{"formula": "PtNi3Si4", "sg": "Pmc21", "case": "+3% biaxial strain in the (001) plane", "xc": "GGA-PBE", "DOS near E_F (about ±0.4 eV) [states/eV per atom]": 0.347, "average in-plane normal stress (+ tensile, − compressive) [GPa]": 5.575}
{"formula": "AgInO", "sg": "Cmme", "xc": "GGA-PBEsol", "DOS near E_F (about ±0.4 eV) [states/eV per atom]": 0.129, "highest zone-center phonon frequency of the computed cell [cm^-1]": 427.2}
{"formula": "Sc4Ir7Co", "sg": "C2/m", "case": "+0.8% uniaxial strain along [001]", "xc": "r2SCAN meta-GGA", "DOS near E_F (about ±0.4 eV) [states/eV per atom]": 0.778}
{"formula": "CsBiRe2O8", "sg": "P-3m1", "case": "-1.5% biaxial strain in the (0001) plane", "xc": "r2SCAN meta-GGA", "DOS near E_F (about ±0.4 eV) [states/eV per atom]": 0.453, "energy relative to the unstrained structure [meV per atom]": 1.207, "average in-plane normal stress (+ tensile, − compressive) [GPa]": -0.734}
{"formula": "Sn2GeSi4", "sg": "R3m", "case": "-0.5% biaxial strain in the (0001) plane", "xc": "GGA-PBE", "DOS near E_F (about ±0.4 eV) [states/eV per atom]": 0.153, "energy relative to the unstrained structure [meV per atom]": 0.607, "average in-plane normal stress (+ tensile, − compressive) [GPa]": -0.627}
{"formula": "Zr6AlSiC4", "sg": "P-6m2", "xc": "GGA-PBEsol", "DOS near E_F (about ±0.4 eV) [states/eV per atom]": 0.287}
{"formula": "Fe₂Mn", "sg": "C2/m", "case": "(001) plane strained biaxially by +1.5%, remaining dimensions unchanged", "xc": "GGA-PBEsol", "DOS near E_F (about ±0.4 eV) [states/eV per atom]": 1.171, "maximum local spin moment [Bohr magnetons]": 1.587, "average in-plane normal stress (+ tensile, − compressive) [GPa]": 8.363}
{"formula": "Ir₅Pt₃Si₄", "sg": "P3m1", "case": "lattice parameters set to Pt₃Ni₅Si₄ values", "xc": "GGA-PBE", "DOS near E_F (about ±0.4 eV) [states/eV per atom]": 0.394}